Calculated properties

zinc oxide, As at the O position, N↑ − N↓ equivalent to 0 μB at q = +5 and 1 μB at q = +4, higher-lying local minimum at q = +5
functional: HSE06
remark: it has rearranged away from the named sites; one charge is never the lowest (negative U); the same atoms are lower as another defect; an unsure charge correction; one vibration describes it poorly; such barriers missed their lab check, and real ones can be far lower
classical capture barrier from the configuration-coordinate curves (hole capture at charge +4): 0.60 eV

aluminum nitride, As at the Al position, total spin moment of 1 μB in the +1 charge state and 0 μB in the 0 charge state
functional: DD-r2SCAN
remark: one charge is never the lowest (negative U); one vibration describes it poorly; such barriers missed their lab check, and real ones can be far lower
classical capture barrier from the configuration-coordinate curves (hole capture at charge 0): 1.92 eV
Marcus capture barrier (hole capture at charge 0): 0.64 eV

β-silicon nitride [P6_3/m], O–O defect pair (O_i–O_i), N↑ − N↓ equivalent to 0 μB at q = -2 and 1 μB at q = -3, higher-lying local minimum at q = -2
functional: HISS
remark: a lower electronic state was found; one charge is never the lowest (negative U); the pair isn't bound at some charges; such barriers missed their lab check, and real ones can be far lower
classical capture barrier from the configuration-coordinate curves (electron capture at charge -2): 0.23 eV

β-gallium oxide [C2/m], vacancy–S defect pair (V_Ga–S_O), Ga site: 4-fold O coordination, mean distance 1.84 Å, O site: 3-fold Ga coordination, mean distance 1.91 Å, net moment 1 μB (q = -2) and 0 μB (q = -3)
functional: DD-r2SCAN
remark: one charge is never the lowest (negative U); the host also self-traps holes; from an extrapolated curve; such barriers missed their lab check, and real ones can be far lower
classical capture barrier from the configuration-coordinate curves (hole capture at charge -3): 2.20 eV

HfO2 [Pca21], Sc on Hf's site, net spin 1 μB at charge 0 and 0 μB at charge -1
functional: HSE06
remark: the same atoms are lower as another defect; from an extrapolated curve; such barriers missed their lab check, and real ones can be far lower
classical capture barrier from the configuration-coordinate curves (hole capture at charge -1): 0.03 eV
Marcus capture barrier (hole capture at charge -1): 0.04 eV

gallium nitride, Sc–Li defect pair (Sc_Ga–Li_Ga), total spin moment of 3 μB in the +1 charge state and 2 μB in the 0 charge state
functional: HISS
remark: the same atoms are lower as another defect; the spin is unsure; from an extrapolated curve; such barriers missed their lab check, and real ones can be far lower
classical capture barrier from the configuration-coordinate curves (electron capture at charge +1): 2.05 eV

alpha-alumina, Pt at the Al position, total spin moment of 1 μB in the 0 charge state and 2 μB in the -1 charge state
functional: DD-r2SCAN
remark: such barriers missed their lab check, and real ones can be far lower
classical capture barrier from the configuration-coordinate curves (electron capture at charge 0): 1.04 eV
Marcus capture barrier (electron capture at charge 0): 1.11 eV
Marcus capture barrier (hole capture at charge -1): 1.96 eV

IGZO [P2/m], H–N defect pair (H_i–N_O), cation-ordered structure, O site coordinated by 2 Ga + 2 Zn, average distance 2.03 Å, total magnetic moment 1 μB for q = +1 and 0 μB for q = 0, metastable configuration for q = +1
functional: HSE06
remark: one charge is never the lowest (negative U); the pair isn't bound at some charges; such barriers missed their lab check, and real ones can be far lower
classical capture barrier from the configuration-coordinate curves (electron capture at charge +1): 1.12 eV
classical capture barrier from the configuration-coordinate curves (hole capture at charge 0): 0.07 eV

4H-SiC [P63mc], Ge on Si's site next to interstitial H, on the quasi-cubic site of Si, net spin 1 μB at charge 0 and 0 μB at charge -1
functional: DD-r2SCAN
remark: one charge is never the lowest (negative U); the pair isn't bound at some charges; from an extrapolated curve; such barriers missed their lab check, and real ones can be far lower
classical capture barrier from the configuration-coordinate curves (hole capture at charge -1): 0.28 eV

diamond cubic Si [Fd-3m], Au on Si's site next to interstitial C, net spin 0 μB at charge -1 and 1 μB at charge -2
functional: r2SCAN
remark: the same atoms are lower as another defect; the spin is unsure; may be a broken-symmetry spin state; one charge would lose its carrier to a band; from an extrapolated curve; such barriers missed their lab check, and real ones can be far lower
classical capture barrier from the configuration-coordinate curves (hole capture at charge -2): 2.25 eV

rutile (titanium dioxide), Ni at the Ti position, total spin moment of 2 μB in the +2 charge state and 1 μB in the +1 charge state
functional: HISS
remark: the same atoms are lower as another defect; the spin is unsure; one charge is never the lowest (negative U); depends on the cell's size; from an extrapolated curve; such barriers missed their lab check, and real ones can be far lower
classical capture barrier from the configuration-coordinate curves (electron capture at charge +2): 1.25 eV